First-principles data

- low-density amorphous InGaZnO₄ (mass density 5.24 g/cm³) containing an H_i defect, E_F at CBM, ½H₂ as reference state, 168-atom structure no. 1: r2SCAN (remark: a learned potential made the glass; not checked against measurements) formation energy E^f[X^q] of the lowest-energy site, q = +1 -1.09 eV, ΔE_f(q = -1) at the lowest-energy site, with q = -1 limited to the hydride 0.17 eV, formation energy of a hydroxyl with two nearby trapped electrons at the most stable site in charge state -1 -0.42 eV